Simulation summary

When Sr12Cd8GeP15 (space group Cm) is calculated with HSE06 hybrid DFT (remark: doubtful), the largest local spin magnetic moment μ_spin is 0.053 Bohr magnetons.

We ran N12 on the point defect Nb_Hf (4-fold site) in HfZrS3Te (space group P2/m, No. 10) (1 out of 4) (remark: doubtful: it includes the strain energy of another functional's geometry) and found that its ΔE_sub is 1.55 eV.